r²SCAN run on Si at the Σ3 (111)[1-10] symmetric tilt grain boundary of bcc Ta, solute on the most highly compressed Ta site, 0.76 nm² of boundary per solute atom (remark: this method missed its lab check) finished: ΔE_seg (bulk Ta substitutional reference, negative = exothermic segregation) = -1.71 eV